First-principles data

| Crystal | Case | Theory | Remark | Result |
|---|---|---|---|---|
| ligand exchange between HfCl₄ and SiH₃N(CH₃)₂ to give Hf(N(CH₃)₂)Cl₃ and SiH₃Cl in the gas phase | - | ωB97M-V//ωB97X-D3(BJ) | not checked against measurements; the saddle lies below the separated products | activation enthalpy at 298 K relative to the separated reactants on the singlet surface 20.6 kJ mol⁻¹ |
| the gas-phase reaction Rh(C5Me5)(chd) + NH3 → Rh(NH2)(chd) + C5Me5H | chd: 1,3-cyclohexadiene | r2SCAN-D4//PBE0-D3(BJ) | not checked against measurements; the saddle lies below the separated products; the barrier from the reactants' complex may be much higher | ΔH^‡ at 298 K for one step, referenced to isolated reactants 157.7 kJ mol⁻¹ |
| gas-phase ligand-exchange reaction Ni(CH₂CHCH₂)₂ + Si₂H₆ → NiH(CH₂CHCH₂) + CH₂CHCH₂SiH₂SiH₃ | - | r2SCAN-D4//ωB97X-D3(BJ) | not checked against measurements; the saddle lies below the separated products | activation enthalpy at 298 K relative to the separated reactants on the singlet surface 49.2 kJ mol⁻¹ |
| gas-phase reaction WMe6 + NH3 → WMe5(NH2) + CH4 | - | ωB97M(2)//PBE0-D3(BJ) | not checked against measurements; the barrier from the reactants' complex may be much higher | ΔH^‡ at 298 K for one step, referenced to isolated reactants 57.1 kJ mol⁻¹ |
| homogeneous gas-phase silylation step SiF₄ + SiH₄ → SiH₃SiF₃ + HF | - | CCSD(T)//ωB97X-D3(BJ) | not checked against measurements | activation enthalpy at 298 K relative to the separated reactants on the singlet surface 309.1 kJ mol⁻¹ |
| gas-phase reaction Ta(NtBu)(NEt2)3 → Ta(NtBu)H(NEt2)2 + EtN=CHMe | - | r2SCAN-D4//PBE0-D3(BJ) | not checked against measurements; the saddle lies below the separated products | ΔH‡ (298 K), one step 163.2 kJ mol⁻¹ |
| gas-phase reaction ZrMe4 + H2S → ZrMe3(SH) + CH4 | - | ωB97M-V//PBE0-D3(BJ) | not checked against measurements; the barrier from the reactants' complex may be much higher | ΔH^‡ at 298 K for one step, referenced to isolated reactants 24.4 kJ mol⁻¹; Gibbs free energy of activation at 298 K and 1 bar (one step, relative to separated reactants) 66 kJ mol⁻¹; Gibbs free energy of activation at 500 K and 1 bar (one step, relative to separated reactants) 94 kJ mol⁻¹; Gibbs free energy of activation at 700 K and 1 bar (one step, relative to separated reactants) 121 kJ mol⁻¹ |
| gas-phase abstraction Ni(acac)2 + OH → Ni(CH3C(O)CHC(CH2)O)(acac) + H2O | acac: acetylacetonate | PW6B95-D3(BJ)//ωB97X-D3(BJ) | the same calculation in ωB97M-V missed its lab check on activation energies; a ground state's spin is unsure | H(TS) − H(separated reactants) at 298 K on the quartet path -1.1 kJ mol⁻¹ |
| gas-phase reaction Ta(N(CH3)2)5 → Ta(CH3NCH2)(N(CH3)2)3 + HN(CH3)2 | - | RPBE//PBE0-D3(BJ) | the same calculation in ωB97M-V missed its lab check on main-group barriers | enthalpy of activation at 298 K for a single step 122.8 kJ mol⁻¹ |
| gas-phase reaction Zr(MeCp)(OiPr)3 → Zr(MeCp)(OH)(OiPr)2 + propene | - | r2SCAN-D4//PBE0-D3(BJ) | not checked against measurements | ΔH‡ (298 K), one step 240.4 kJ mol⁻¹ |
| gas-phase reaction MgCp2 + H2O → MgCp(OH) + CpH | - | ωB97M-V//PBE0-D3(BJ) | not checked against measurements; the saddle lies below the separated products; the barrier from the reactants' complex may be much higher | ΔH^‡ at 298 K for one step, referenced to isolated reactants 24.5 kJ mol⁻¹; Gibbs free energy of activation at 298 K and 1 bar (one step, relative to separated reactants) 63 kJ mol⁻¹; Gibbs free energy of activation at 500 K and 1 bar (one step, relative to separated reactants) 90 kJ mol⁻¹; Gibbs free energy of activation at 700 K and 1 bar (one step, relative to separated reactants) 117 kJ mol⁻¹ |
| gas-phase abstraction Ru(cymene)(tmm) + OH → Ru(cyclo[C(CH(CH2)(CH3))CHCHC(CH3)CHCH])(tmm) + H2O | cymene: p-cymene, tmm: trimethylenemethane | PW6B95-D3(BJ)//ωB97X-D3(BJ) | the same calculation in ωB97M-V missed its lab check on activation energies | enthalpy of the doublet transition state relative to the separated reactants at 298 K -16.7 kJ mol⁻¹ |
| gas-phase reaction Al(EtCp)Cl2 → Al(CH3)Cl2 + cyclo[C(CH2)CHCHCHCH] | - | r2SCAN+rVV10//PBE0-D3(BJ) | the same calculation in ωB97M-V missed its lab check on main-group barriers; a bond opens before this saddle, over an unknown barrier | enthalpy of activation at 298 K for a single step 185.1 kJ mol⁻¹ |
| the gas-phase abstraction Ta((CH3)3CN)(N(CH3)2)3 + H → Ta(CH3C(CH2)(CH3)N)(N(CH3)2)3 + H2 | - | PBE0-D3(BJ)//ωB97X-D3(BJ) | the same calculation in ωB97M-V missed its lab check on activation energies | enthalpy of the doublet transition state relative to the separated reactants at 298 K 27.4 kJ mol⁻¹ |
| gas-phase reaction between RuCl₄ and SiH₃ yielding RuCl₃ and SiH₃Cl by abstraction | - | CCSD(T)//ωB97X-D3(BJ) | the same calculation in ωB97M-V missed its lab check on activation energies; a ground state's spin is unsure; its basis overbinds saddles with such heavy atoms, so the barrier is probably too low | enthalpy of the doublet transition state relative to the separated reactants at 298 K 0.1 kJ mol⁻¹ |
| formation of MoHClI₄ from MoI₄ and HCl by gas-phase oxidative addition | - | r2SCAN-D4//ωB97X-D3(BJ) | the same calculation in ωB97M-V missed its lab check on activation energies | activation enthalpy at 298 K relative to the separated reactants on the singlet surface 106.7 kJ mol⁻¹ |